[r²SCAN] CsZr18Se20 (No. 25): average volume per atom = 22.0 Å³ per atom
[r²SCAN] BeZnSi2As4 (No. 82): shear modulus μ = 56 GPa, Young's modulus = 135 GPa
[HSE06] CaY3ZnInSe8 (R3m): computed Eg^dir = 0.83 eV, computed energy gap including spin-orbit interaction = 0.72 eV
[r²SCAN] Hf2In (P63/mmc), (11-20) surface: work function Φ = 3.37 eV
[r²SCAN] Al6CrV4SiO24 (No. 1), copper in an interstitial position: Cu binding energy (one added atom) = 0.11 eV, relaxation volume of one Cu interstitial = 3.3 Å^3, Cu-induced change in net cell magnetic moment (one atom added) = 1 Bohr magnetons
[r2SCANh] Mg24PN15 (No. 5): computed band gap = 2.39 eV
[r²SCAN] Ba2La(CO3)3F (No. 11): net spin moment = 0.00 μB/atom
[r²SCAN] TiMoN2 (Pmm2), (102) surface: surface energy σ = 3.08 J m⁻²
[r²SCAN] Pb3HfO8 (P2/c): heat of formation = -1.66 eV per atom
[r2SCAN+U] Li3MnScTiO6 (No. 5), neutral oxygen vacancy, O-rich: formation energy = 6.28 eV
[r²SCAN] Fe3PdAl4 (No. 123): heat of formation = -0.37 eV per atom
[r²SCAN] Cu3AgBe4 (No. 123): computed band gap = 0.00 eV
[r²SCAN] Y7Pd3 (P63mc), (10-10) surface: work function Φ = 3.06 eV
[r²SCAN] MgCr9Te10 (P-3m1): heat of formation = -0.43 eV per atom
[r²SCAN] CsTiS2 (Immm), no spin: heat of formation = -1.55 eV per atom
[r²SCAN] CsY3Al4Te2 (No. 187): shear modulus μ = 31 GPa, Young's modulus = 76 GPa
[r2SCAN+U] LuBi11W4Te4O42 (No. 1): mass loss as O2 in the first decomposition step = 0.6 %
[HSE06] spinel Sn2GeN4: computed band gap = 2.03 eV
[r²SCAN] ThFeB4 (No. 55): density = 8.57 g/cm^3, energy above the convex hull of competing phases = 60 meV atom⁻¹, energy of cohesion = 6.39 eV per atom, total density of states (TDOS) at EF = 0.27 per eV per atom
[r2SCAN+rVV10] Li3Zn2SbO6 (C2/m): density = 5.38 g/cm^3, energy above the convex hull of competing phases = 5 meV atom⁻¹, energy of cohesion = 4.25 eV per atom
[r²SCAN] LaNiPdP2 (112) surface (No. 129), treated as non-magnetic: surface energy σ = 1.09 J m⁻²
[r²SCAN] Mg17Zn5Ga2Se24 (Pm), (010) surface (remark: may be polar): surface energy σ = 0.50 J m⁻²
[HSE06] Sm2Sn2O7 (Fd-3m) (remark: 4f levels left out): computed Eg^dir = 4.51 eV
[the study of doping limits (r2SCAN, against HSE06's band edges)] CsAlSe2 (No. 15): lowest Fermi level attainable by p-type doping, referenced to the VBM = -0.51 eV, EC − EF at the n-type doping limit = 0.37 eV